DFT results

gaseous AlC5H15N2 in the saturated vapor over solid Al2(NMe2)4(Me)2, molecular crystal, space group P21/c, 4 formula units per primitive cell, hypothetical packing copied from the Ga analogue, an ordered model of a disordered crystal
functional: rev-vdW-DF2
remark: this method missed its lab check on differences between like compounds; melting and decomposition are ignored; this method overstates metal-organics' vapor pressures, on average over tenfold; this functional's sublimation energies depend on the pseudopotentials
mole fraction (at the temperature where the vapor pressure is 1 Torr): 7.7e-07

gaseous Os2(C5Me5)2H4 in the saturated vapor over solid Os2(C5Me5)2H4, molecular crystal, space group P2/c, 2 formula units per primitive cell
functional: PBE0-D4//rev-vdW-DF2
remark: the same calculation in rev-vdW-DF2 missed its lab check on differences between like compounds; melting and decomposition are ignored; this method overstates metal-organics' vapor pressures, on average over tenfold; a very soft mode may overstate the entropy and pressure
mole fraction (at the temperature where the vapor pressure is 1 Torr): 1

gaseous CuC14F21H12O8P2 in the saturated vapor over solid Cu2(C6H6F9O3P)4(O2CCF3)2 (C6H6F9O3P has SMILES FC(F)(F)COP(OCC(F)(F)F)OCC(F)(F)F), molecular crystal, space group P21/c, 2 formula units per primitive cell, an ordered model of a disordered crystal
functional: PBE0-D4//rev-vdW-DF2
remark: the same calculation in rev-vdW-DF2 missed its lab check on differences between like compounds; melting and decomposition are ignored; this method overstates metal-organics' vapor pressures, on average over tenfold; a very soft mode may overstate the entropy and pressure
mole fraction (at the temperature where the vapor pressure is 1 Torr): 0.21

gaseous HfC10H27N3Si in the saturated vapor over solid Hf2(C6H15NSi)2(NMe2)4 (C6H15NSi has SMILES CC(C)(C)[Si](C)(C)[N-2]), molecular crystal, space group P21/c, 2 formula units per primitive cell
functional: PBE0-D4//rev-vdW-DF2
remark: the same calculation in rev-vdW-DF2 missed its lab check on differences between like compounds; melting and decomposition are ignored; this method overstates metal-organics' vapor pressures, on average over tenfold
mole fraction (at the temperature where the vapor pressure is 1 Torr): 4.3e-35

gaseous MnC12H17N3 in the saturated vapor over solid Mn2(C7H12N3)2(C5H5)2 (C7H12N3 has SMILES C1CN=C2[N-]CCCN2C1), molecular crystal, space group P-1, 1 formula unit per primitive cell
functional: r2SCAN+rVV10//rev-vdW-DF2
remark: the same calculation in rev-vdW-DF2 missed its lab check on differences between like compounds; melting and decomposition are ignored; the crystal's bond lengths may be wrong, to judge by measurements; a very soft mode may overstate the entropy and pressure
mole fraction (at the temperature where the vapor pressure is 1 Torr): 0.37